Simulation summary

According to HISS+SOC, trigonal Sn2GeSi5 [P3m1] (+0.8% biaxial strain in the (0001) plane) has a V/N of 24 Å^3/atom. At the DFT-PBEsol level, tetragonal ZrHf3CN3 [P4/mmm] shows a C33 of 596.1 GPa, a C44 of 145.7 GPa, a ν_VRH of 0.229, a vL (polycrystal) of 6.496 km/s, a transverse sound velocity vt of the polycrystalline aggregate of 3.850 km/s and a Debye temperature from elastic constants of 558.6 K.